Formula	Space group	Case	Theory	Surface energy γ [J/m^2]
MnP-type PdSi	Pnma, no. 62	(010) surface plane, t_film = 5.2 Å	LDA	1.77